Calculated properties

1. tetragonal LaBiOS₂: r2SCAN+D4 net magnetization 0.00 Bohr magnetons per atom
2. tin oxide (Sn₃O₄) (P2₁/c, no. 14): DFT-r2SCAN net magnetization 0.00 Bohr magnetons per atom
3. NaSnF5 (C2/c): DFT-r2SCAN net magnetization 0.00 Bohr magnetons per atom
4. LiCa₄Ga intermetallic (F4̄3m, no. 216): DFT-r2SCAN net magnetization 0.02 Bohr magnetons per atom
5. strontium antimonide (SrSb₂) (P2₁/m, no. 11): r2SCAN+rVV10 net magnetization 0.00 Bohr magnetons per atom
6. cesium manganese chloride (Cs₂Mn₂Cl₇) (Cmmm, no. 65): r2SCAN+U+rVV10 net magnetization 0.00 Bohr magnetons per atom
7. indium titanium tungsten oxide (In₁₁TiW₁₂O₄₈) (Cmmm, no. 65): DFT-HSE06 (remark: the magnetic order is undecided) net magnetization 0.01 Bohr magnetons per atom
8. AuPO₄ (C2/c, no. 15): DFT-HSE06 net magnetization 0.00 Bohr magnetons per atom
9. hafnium zirconium nitride (HfZr₄N₆) (Cmcm, no. 63): DFT-r2SCAN net magnetization 0.00 Bohr magnetons per atom
10. iron antimonide (FeSb₂) (Pnnm, no. 58): DFT-r2SCAN net magnetization 0.14 Bohr magnetons per atom
11. Rh₃Sn₄ intermetallic (Pnma, no. 62): DFT-r2SCAN net magnetization 0.00 Bohr magnetons per atom
12. AgZn16Si15O48 (P1): DFT-r2SCAN (remark: the magnetic order is undecided) net magnetization 0.01 Bohr magnetons per atom
13. Rb24Pb7SnF48 (P-1): DFT-r2SCAN net magnetization 0.00 Bohr magnetons per atom
14. Ti₂Zn₂In intermetallic (Cmmm, no. 65): r2SCAN+rVV10 (remark: the magnetic order is undecided) net magnetization 0.00 Bohr magnetons per atom
15. CaYIn₆ intermetallic (P4/mmm, no. 123): DFT-r2SCAN net magnetization 0.00 Bohr magnetons per atom
16. Y₂Ag intermetallic (I4/mmm, no. 139): DFT-r2SCAN net magnetization 0.00 Bohr magnetons per atom
17. niobium gallium arsenide (NbGa₂₆As₂₇) (F4̄3m, no. 216): DFT-r2SCAN net magnetization 0.00 Bohr magnetons per atom
18. Pb₃GeO₅ (P2₁, no. 4): DFT-r2SCAN net magnetization 0.00 Bohr magnetons per atom
19. BaAs2 (Pc): r2SCAN+rVV10 net magnetization 0.00 Bohr magnetons per atom
20. Nb₃Ga intermetallic (P4₂/n, no. 86): r2SCAN+rVV10 net magnetization 0.00 Bohr magnetons per atom
21. keatite SiO₂: DFT-r2SCAN net magnetization 0.00 Bohr magnetons per atom
22. LuAM (Lu₄Al₂O₉): PBE0 net magnetization 0.00 Bohr magnetons per atom
23. samarium mercury oxide (Sm₂HgO₄) (C2/m, no. 12): DFT-r2SCAN (remark: 4f moments left out) net magnetization 0.00 Bohr magnetons per atom
24. barium strontium molybdenum oxide (Ba₇Sr₈MoO₁₆) (C2/m, no. 12): DFT-r2SCAN net magnetization 0.00 Bohr magnetons per atom